| compound | symmetry | case | method | result |
|---|---|---|---|---|
| LiIr2Te4 | R-3m | - | r²SCAN+rVV10 | layer exfoliation energy 49.6 meV/Å^2; exfoliation energy per unit area without the van der Waals term 27.5 meV/Å^2 |
| (010)-oriented BaCu6Si2 surface | Cmcm | - | r2SCAN | E_surf 1.08 J m-2 |
| NaMgZnBeScSe5 | Pm | - | r2SCAN | calculated energy band gap 1.71 eV |
| ScHfCuAl3 | P-3m1 | - | r2SCAN | V/N 16.7 Å³ per atom |
| Bi2GeTeO8 | P2/c | - | r2SCAN | net magnetic moment μ 0.00 μB per atom |
| Rb12AuU5Br36 | P-1 | - | r²SCAN+U | calculated energy band gap 0.46 eV |
| Pd5Hg | Cm | - | LDA | bulk modulus K 205 GPa |
| (COS)(PF5)7 | P3m1 | - | r²SCAN+rVV10 | modulus of rigidity 6 GPa; elastic modulus 15 GPa |
| GaSi2As | Pmn2_1 | - | r2SCAN | calculated energy band gap 1.02 eV |
| MnFe3Al4 | P4/mmm | (110) surface | r2SCAN | workfunction 4.50 eV |
| Y2Ir | Fm-3m | - | r2SCAN | ΔEf -0.72 eV/atom |
| Pb3Zr2TiO9 | P3m1 | - | r²SCAN+rVV10 | net magnetic moment μ 0.00 μB per atom |
| W3Pt3C2 | P-6m2 | treated as non-magnetic | r2SCAN | V/N 13.0 Å³ per atom |
| (100)-oriented Mn3Ga2Al surface | Cmmm | - | r2SCAN | workfunction 4.47 eV |
| TiW3C4 | R-3m | - | r2SCAN | ρ 13.07 g/cm³; signed distance to the hull of all other phases (positive above) 68 meV atom⁻¹; cohesive energy 7.71 eV/atom; DOS(EF) 0.16 per eV per atom |
| Mg2HfTi2CN4 | Immm | - | r2SCAN | bulk modulus K 213 GPa |